First-principles data

orthorhombic MoVKO6 (Pnma), pair: Mo V
functional: a learned potential, in random cells that it relaxed and DFT didn't
ordering energy ΔE_ord from a machine-learned interatomic potential, in cells optimised with that potential and not with DFT: 15 meV atom⁻¹

orthorhombic Cu2Tl2GeTe4 (Ibam)
functional: r²SCAN
formation enthalpy: -0.17 eV/atom

tetragonal Hg2CuBSe4 (I-4), F_i
functional: the study of a defect (r²SCAN, against HSE06's band edges)
defect formation enthalpy at mid-gap EF under the growth conditions most favourable to the defect: 1.55 eV
interstitial formation energy at mid-gap (elemental reference): -2.32 eV

hexagonal Bi3Gd (P63/mmc)
functional: r²SCAN
magnetic moment: 0.00 Bohr magnetons per atom

orthorhombic Cu2Ir4B3 (Amm2)
functional: r²SCAN
shear modulus: 107 GPa
modulus of elasticity in tension: 282 GPa

tetragonal Nb4TaSr2O9 (P4/mmm)
functional: r²SCAN
shear modulus: 110 GPa
modulus of elasticity in tension: 280 GPa

monoclinic VNb2C2 (C2/c), (10-1) face
functional: the study of adsorption in HSE06+D4 (starting from r²SCAN's structures)
O adsorption energy (HSE06+D4): -2.349 eV

Y2MoO5 (Pnma)
functional: r²SCAN+U
volume: 11.4 A^3/atom